We ran DFT-PBEsol on the (100) surface of As2 Ba2 Pb1 in Cmc2$_1$ (film 6.7 angstroms in thickness) and found that its specific surface energy is 0.65 J/m2.
We ran DFT-PBE on a neutral C interstitial in Fe in I4/mmm (32-atom cell) and found that its DOS within ~0.4 eV of E$_F$ is 1.224 states/eV per atom, its spin polarisation near the Fermi level is 4.17 %, its net μ$_{spin}$ per cell is 3.24 Bohr magnetons and its highest spin magnetic moment among all atomic sites is 1.786 Bohr magnetons.
When a neutral Co vacancy in MgCoO2 in Pmn21 (32-atom cell) is calculated with DFT-PBE (remark: not the ground state), the mean outward NN displacement Δr around the defect is 0.299 angstrom and the maximum host-atom displacement is 0.365 angstrom.
We ran DFT-PBEsol on P substituting for Ge (site 3 of 3) in Ge3Si in Pmm2 (under -3% of biaxial strain in the (100) plane ({110} on the underlying cubic axes), 1 in 48) and found that its a-axis lattice constant is 3.858 angstrom, its b-axis length is 4.036 angstrom, its unit-cell parameter c is 5.441 angstrom, its average distance from the dopant site to its 4 nearest neighbors is 2.356 angstrom and its ΔV$_{atom}$/V$_{atom}$ is 0.018 %.
We ran PET-OMat-S+D3(BJ) (machine-learned potential) on ordered SnTe$_{0.5}$S$_{0.5}$Se in P2/m and found that its volume per atom is 26.1 Å^3/atom.
When a neutral zinc-on-cadmium antisite defect in ordered Cd$_{0.5}$Zn$_{0.5}$SnO$_3$ in R3 (40-atom supercell, referenced to the pure elements) is calculated with SevenNet-l3i5 (machine-learned potential), the E$_f$ is -0.30 eV.
We ran DFT-PBE on the (101) surface of RuNiSi4 in P4/mmm (9.6 Å film) and found that its DOS within ~0.2 eV of E$_F$ is 0.540 states/eV per atom.
When Ba2 K5 Sb3 in I4/mmm is calculated with PBE+D4, the ΔH$_f$ is -0.52 eV atom⁻¹.